Calculated properties

## In2ZnSiN4(102) surface (space group I-42m)
DFT (r2SCAN) results
γ_surf: 1.79 J/m^2

## Ti8NiCa3F40(011) surface (space group P1)
DFT (PBEsol) results
γ_surf: 0.14 J/m^2

## Na2ZnSiO4 (space group Pc), (010) surface
DFT (r2SCAN) results
γ_surf: 0.69 J/m^2

## Al8Mn4Sc(111) surface (space group I4/mmm)
DFT (r2SCAN) results
γ_surf: 1.62 J/m^2

## hexagonal nickel nitride(10-11) surface, spin polarisation off
DFT (r2SCAN) results
γ_surf: 1.77 J/m^2

## Re2ScO6(10-1) surface (space group P21/c)
r2SCAN+rVV10 results
γ_surf: 2.15 J/m^2

## HfMoAl (space group Cmcm), (100) surface
DFT (r2SCAN) results
γ_surf: 2.24 J/m^2

## OsTcTi2(210) surface (space group Fm-3m)
r2SCAN+rVV10 results
γ_surf: 3.49 J/m^2